Computed values

- monoclinic BiSbSeTe2 (#6), two-dimensional crystal, 1L: r2SCAN+D3(BJ) (remark: doubtful) ionization potential (IP) 5.76 eV
- Ge2TeSe, two-dimensional crystal: vdW-DF-cx (remark: doubtful: it includes the strain energy of another functional's geometry) enthalpy of mixing from the two-dimensional end members GeSe and GeTe of the same structure type 12.53 meV atom⁻¹